compound, symmetry, case, functional, remark, result, observed
cubic CdTe, -, -, DFT-r2SCAN, -, electron effective mass m* 0.10 m_e, "electron mass 0.096 m_e (zincblende, 298 K)"
Rb3Cl2F5, "P-3m1, No. 164", -, DFT-r2SCAN, -, cell volume per atom 24.8 Å^3/atom, -
K2Se2, "Cmce, No. 64", "temperature: 600, doping: 21", a constant relaxation time in r2SCAN with spin-orbit coupling, -, "S (n-type, 10²¹ cm⁻³, 600 K, constant τ) -141 uV/K; p-type Seebeck coefficient S (CRTA, p = 10²¹ cm⁻³, T = 600 K) 143 uV/K", -
LaZn2In2, I4/mmm, -, DFT-r2SCAN, -, cell volume per atom 22.6 Å^3/atom, -
PbTeI6, "R3, No. 146", -, DFT-HSE06, -, computed smallest direct gap 2.20 eV, -
K2NaInP2, Ibam, -, r2SCAN+rVV10, -, pressure dependence of the mean index of refraction d⟨n⟩/dP -7.70 10⁻³ per GPa; max. stress optical coefficient (SOC) 26.14 per TPa; largest longitudinal-mode acousto-optic figure of merit 20.14 10⁻¹⁵ s³/kg; Brillouin figure (n⁷p²/ρv)_max 83.0 10⁻⁹ m² s/kg, -
Bi2Ti2PoS4, P-6m2, -, r2SCAN+D4, -, cell volume per atom 24.4 Å^3/atom, -
ThCoB, "P4/nmm, No. 129", -, DFT-r2SCAN, -, flat-surface solar absorptance 43 %; plasmonic figure of merit −ε′/ε″ at 633 nm 0.00; reflectivity at 633 nm 56 %; absolute reflectance anisotropy between polarizations at 633 nm 9 points; ratio of the second-largest to the largest principal plasma energy 0.67, -
KCdSn3, I4mm, -, DFT-r2SCAN, -, heat of formation -0.16 eV per atom, -
Ta7B4C4, Immm, -, r2SCAN+rVV10, -, magnetic moment 0.00 μ_B/atom, -
BaSbO3Br, "R-3, No. 148", -, DFT-r2SCAN, -, theoretical density 4.97 g/cm^3; energy relative to the most stable decomposition products 11 meV per atom; cohesive energy per atom 4.59 eV per atom, -
Rb3Au7, "Cmmm, No. 65", -, DFT-r2SCAN, -, plasma energy (minimum over polarisation directions) 2.51 eV; flat-surface solar absorptance 56 %; plasmonic figure of merit −ε′/ε″ at 555 nm 0.00; reflectivity at 555 nm 33 %; daylight transmittance at a film thickness of 10 nm 42 %; absolute reflectance anisotropy between polarizations at 555 nm 26 points, -
NbON, "Pmmn, No. 59", -, r2SCAN+D4, or more, m*_e along the heaviest axis 50 m_e; highest hole effective mass in any crystal direction 50 m_e, -
Pd5CdAs, "P4/mmm, No. 123", -, r2SCAN+rVV10, -, hyperbolic bandwidth 0.00 eV; CIELAB chroma 3; lightness L* 82; color coordinate a* -1; yellowness (b*) 2; plasma energy (minimum over polarisation directions) 4.72 eV, -
NaTl3Se4, "I422, No. 97", -, r2SCAN+rVV10, -, theoretical density 7.33 g/cm^3; energy relative to the most stable decomposition products 13 meV per atom; cohesive energy per atom 2.89 eV per atom, -
BeAl2Te4, "I-42m, No. 121", -, r2SCAN+rVV10, -, magnetic moment 0.00 μ_B/atom, -
LuFe2B6, Immm, -, DFT-r2SCAN, -, computed VBM–CBM gap 0.00 eV, -
CaAl2Si2-type BaMg2As2, "P-3m1, No. 164", "temperature: 300, bands: hse06, carriers: electrons, doping: 19", phonons at Γ and the response to a field (r2SCAN), -, low-frequency dielectric constant used as input to AMSET 14.4; effective polar optical phonon energy 25 meV, -
chalcopyrite CuBTe2, -, -, r2SCAN+rVV10, -, magnetic moment 0.00 μ_B/atom, -
CoPtO2, "P63/mmc, No. 194", -, DFT-r2SCAN, -, heat of formation -1.07 eV per atom, -
Cd2PtTe2Br4, "P-3m1, No. 164", -, DFT-HSE06, -, computed VBM–CBM gap 1.26 eV, -
KLi3Hg2, P6/mmm, -, DFT-r2SCAN, -, cell volume per atom 24.4 Å^3/atom, -
Na3Cu3P2, R-3m, -, "r2SCAN, of the electrons alone, at long wavelengths", -, refractive index anisotropy (Δn) 1.227; refr. index 3.507, -
Bi2UO6, "P-3m1, No. 164", -, r2SCAN+D4, -, magnetic moment 0.00 μ_B/atom, -
CsMgF3, Pm-3m, -, DFT-r2SCAN, -, magnetic moment 0.00 μ_B/atom, -
TcRh2, "P-6m2, No. 187", -, DFT-PBEsol, -, "ρ_ph(300 K) along the most conductive axis 7.46 μΩ cm; electrical resistivity anisotropy ratio (max/min) 2.61; phonon-limited electrical resistivity at 77 K from the Ziman formula 1.07 μΩ cm; relative temperature coefficient of the electron-phonon resistivity, d(ln ρ)/dT, at 300 K 0.378 % per K; τ_Drude(300 K) 10.2 fs; plasma frequency (PBEsol) 7.15 eV", -
Li4SrTeS2, R-3m, -, DFT-HSE06, -, computed smallest direct gap 3.43 eV; theoretical density 3.04 g/cm^3; energy relative to the most stable decomposition products 53 meV per atom, -
TiCuAuZn, "F-43m, No. 216", -, isotropic Eliashberg theory in PBEsol, -, superconducting critical temperature T_c from the isotropic Eliashberg equations 0.4 K, -
CaRhZnH, "P-6m2, No. 187", -, "phonons alone in PBEsol, at 300 K", -, electron mean free path at 300 K 18.9 nm, -
AlTaO4, P21/c, -, DFT-r2SCAN, -, theoretical density 7.27 g/cm^3; cohesive energy per atom 6.96 eV per atom, "AlTaO4 (alumotantite, Pbcn): density 7.47 g/cm³"
cubic Na3SbSe4, -, -, r2SCAN+rVV10, -, theoretical density 4.11 g/cm^3; energy relative to the most stable decomposition products -3 meV per atom; cohesive energy per atom 3.00 eV per atom, -
RbSbCl2F2, "P21/m, No. 11", -, DFT-r2SCAN, -, theoretical density 3.41 g/cm^3; cohesive energy per atom 3.37 eV per atom, -